| formula | system | method | maximum dynamically screened moment of a d shell in the paramagnetic state [Bohr magnetons] | max. d-shell μ$_{inst}$ [Bohr magnetons] |
|---|---|---|---|---|
| Heusler MnCo$_{2}$Sn | +2.25% shear strain between [110] and [001] | PBEsol+DMFT | 3.558 | 3.707 |